## AlI$_3$O$_9$ in P6$_3$, #173, (11-20)-oriented surface, top layer O, then IO, a half-occupied layer of O, O, 2 I, a half-occupied layer of O, O, O and O
r²SCAN results
surface relaxation Δz of the outer O atoms (relative to the slab center, outward positive): -1.32 angstrom

## LiNbO3-type SnZnO$_3$, (11-20)-oriented surface, top layer O, then O and O
r²SCAN results
surface relaxation Δz of the outer O atoms (relative to the slab center, outward positive): 0.06 angstrom

## AgYBaO$_3$ in P2$_1$/m, #11, (100)-oriented surface, top layer Ba, then O
r²SCAN results
surface relaxation Δz of the outer Ba atoms (relative to the slab center, outward positive): -0.48 angstrom

## Pb$_4$Rb$_2$O$_7$ in P-1, #2, (001)-oriented surface, top layer Pb, then Pb and O
r²SCAN results
surface relaxation Δz of the outer Pb atoms (relative to the slab center, outward positive): 0.09 angstrom

## YPd3S4 in Pm-3n, (100) surface, ending in half a plane of YPd2 over PdS4
r²SCAN results
surface relaxation Δz of the outer Y atoms (relative to the slab center, outward positive): -0.69 angstrom
surface relaxation Δz of the outer Pd atoms (relative to the slab center, outward positive): -1.08 angstrom

## Ga$_2$Ca$_3$N$_4$ in C2/c, #15, (101)-oriented surface, top layer Ga, then N
r²SCAN results
surface relaxation Δz of the outer Ga atoms (relative to the slab center, outward positive): -0.41 angstrom

## NbSmBa$_2$O$_6$ in Fm-3m, #225, (111)-oriented surface, top layer a half-occupied layer of Sm, then Ba
r²SCAN results
surface relaxation Δz of the outer Sm atoms (relative to the slab center, outward positive): -0.15 angstrom

## tolovkite (IrSbS) in P213, (110) surface, ending in S over Ir
r²SCAN results
surface relaxation Δz of the outer S atoms (relative to the slab center, outward positive): -0.05 angstrom

## Tb6CoTe2(010) in Pmc2_1, no. 26, Tb termination above Te
r²SCAN+rVV10 results
surface relaxation Δz of the outer Tb atoms (relative to the slab center, outward positive): -0.28 angstrom

## Cu$_2$CaP$_2$ in I4/mmm, #139, (101)-oriented surface, top layer a half-occupied layer of Ca, then Cu
r²SCAN results
surface relaxation Δz of the outer Ca atoms (relative to the slab center, outward positive): -0.30 angstrom

## PrCoGa in Pnma, (100) surface, ending in Pr over Co
r²SCAN results
surface relaxation Δz of the outer Pr atoms (relative to the slab center, outward positive): -0.15 angstrom

## Heusler InPd$_2$Sc in Fm-3m, #225, (100)-oriented surface, top layer a half-occupied layer of Pd, then ScIn
r²SCAN results
surface relaxation Δz of the outer Pd atoms (relative to the slab center, outward positive): -0.22 angstrom

## Ni$_2$MgSb in Fm-3m, #225, (110)-oriented surface, top layer Ni2MgSb, then Ni2MgSb
r²SCAN results
surface relaxation Δz of the outer Mg atoms (relative to the slab center, outward positive): 0.21 angstrom
surface relaxation Δz of the outer Ni atoms (relative to the slab center, outward positive): -0.22 angstrom
surface relaxation Δz of the outer Sb atoms (relative to the slab center, outward positive): 0.14 angstrom

## ordered In$_{0.25}$Ga$_{0.75}$Sb in P-43m, #215, (100)-oriented surface, top layer a half-occupied layer of Ga, then 2 Sb
r²SCAN+rVV10 results
surface relaxation Δz of the outer Ga atoms (relative to the slab center, outward positive): -1.36 angstrom

## BaS$_2$O$_7$ in P-1, #2, (101)-oriented surface, top layer O, then O
r²SCAN results
surface relaxation Δz of the outer O atoms (relative to the slab center, outward positive): -0.01 angstrom

## IrVSi in Pnma, #62, (100)-oriented surface, top layer V, then Ir
r²SCAN results
surface relaxation Δz of the outer V atoms (relative to the slab center, outward positive): -0.23 angstrom